When a C atom (in C9H24HfN3; bonded to 2 H, N and C; one of 3 alike) of the adsorbed product of the step Hf(NEtMe)4 → Hf(NEtMe)3* + NEtMe* on bare alpha-quartz SiO₂ (0001) with a siloxane (Si–O–Si) bridged termination (coverage 0.70 × 10¹⁴ cm⁻²) is calculated with r2SCAN ΔSCF on r2SCAN+rVV10 geometries (remark: its lab check passed, but had no case like this; the product may have lower forms), the C 1s BE (vs. E_vac of the adsorbate-free surface, one-point calibration to experiment) is 290.95 eV.
We ran PBEsol ΔSCF on r2SCAN+rVV10 geometries on a C atom (bonded to 3 H and N; one of 4 alike) of intact adsorbed SiMe2(NMe2)2 on clean (111) surface of aluminum (coverage 0.91 × 10¹⁴ cm⁻²) (remark: its lab check passed, but had no case like this; the hole is probably overscreened in this small cell) and found that its binding energy of the C 1s photoemission line (zero at the Fermi level, calibrated using one measured line) is 286.31 eV.